{"compound": "first transition state in the aqueous cleavage of the Si-H bond of Si(SiH3)(OH)2-H (a cluster model of silicon) by NH2O⁻", "system": "3 further explicit waters, etchant at 1 mol/L, associative path; at this point: Si-O forms and H transfer", "method": "ωB97M-V/SMD//B3LYP-D4", "Si-H Wiberg bond order (bond to the leaving group)": 0.86, "intrinsic atomic orbital charge on the central Si [e]": 1.22, "intrinsic atomic orbital charge on the leaving H [e]": -0.21, "Si-O Wiberg bond order (forming bond)": 0.06}
{"compound": "the second transition state in the aqueous oxidation of the Si-H bond of SiH(SiH3)2-H (a cluster model of silicon) by HO2⁻", "system": "4 further explicit waters, etchant at 1 mol/L, multistep oxidation; at this point: H-O forms, Si-H breaks and O-O breaks", "method": "ωB97M-V/SMD//B3LYP-D4", "Si-H Wiberg bond order (bond to the leaving group)": 0.52, "intrinsic atomic orbital charge on the central Si [e]": 0.50, "intrinsic atomic orbital charge on the leaving H [e]": -0.18}